First-principles data

Sc2InN3 (Immm) / PBEsol / calculated electronic band gap: 1.07 eV
HfPbSi4N8 (No. 160) / GFN1-xTB (tight binding) / calculated electronic band gap: 1.56 eV
InGa2Al3P6 (No. 8) / HSE06@PBE / calculated electronic band gap: 2.25 eV
ordered W0.5Mo0.5Te2 (No. 8) / GLLB-SC / calculated electronic band gap: 1.13 eV
Sn2Pt2S3Se5 (No. 6) / r²SCAN+rVV10 / calculated electronic band gap: 0.61 eV
In2AlP2Sb (Imm2), (010) surface, 10.7 Å film / PBE / calculated electronic band gap: 0.47 eV
ordered Hf0.5Ti0.5O2, (100)-oriented film, around 8 angstroms thick, outermost oxygen swapped out for selenium / PBEsol / calculated electronic band gap: 2.60 eV
Sn2BiSb3Te8 (No. 6) / r²SCAN+rVV10 / calculated electronic band gap: 0.30 eV